Computed values

PBE gives a neutral germanium vacancy in a sheet of ordered Sn0.5Ge0.5Se2 (36-atom simulation cell) a thickness d from the bottommost to the topmost atom of 3.418 Å, a mean radial displacement of the defect's first coordination shell (positive outward) of -0.288 Å and a largest host-atom relaxation distance of 2.305 Å.

PBEsol predicts that hcp zinc(10-10) (t_film = 9.0 Å) has a WF of 4.40 eV. When Zn (P63/mmc) is measured, the work function is 4.3 eV (value at 0 K).

PBE predicts that Mo2W2Nb(1 0 0) (space group C2/m) (t_film = 6.5 Å) has a WF of 4.28 eV.

PBEsol predicts that neutral sulfur on the selenium site (site 4 of 4) in Pt3TeSSe4 (space group Cm) (27 atoms per supercell, pure elements as reference) has a formation energy of 0.05 eV.

PBEsol gives substitutional iron on the tungsten site in a sheet of WVS2Se2 (dopant: Fe, 16.7%) (remark: doubtful) a WF of 5.71 eV.

LDA predicts that ordered Mg0.1Cd0.1Zn0.8Se (space group Pm) (remark: doubtful: it includes the strain energy of another functional's geometry) has a ΔH_mix relative to CdZn4Se5 (Cm) and MgZn4Se5 (Cm) of -0.557 meV/atom.

r2SCAN+D3(BJ) gives wurtzite aluminum phosphide(11-20) (t_film = 3.9 Å) an electron affinity χ of 3.69 eV.

LDA predicts that a sheet of Sn2SSe3 (space group Pc) (2 layers) (remark: doubtful) has an ionization potential of 6.21 eV.